Simulation summary

crystal	functional	Al-S distance (new bond, first product) [angstrom]	Al-S Mayer BO (bond formed, product 1)	Hirshfeld charge of Al in the first product [e]	H-N bond length in the second product (bond formed by the reaction) [angstrom]	Mayer bond index for the H-N bond formed in the second product
protolysis of Al(N(CH3)2)3 by CH3SH in the gas phase, giving Al(N(CH3)2)2(CH3S) and HN(CH3)2	ωB97X-D3(BJ)	2.18	1.18	0.52	1.01	0.98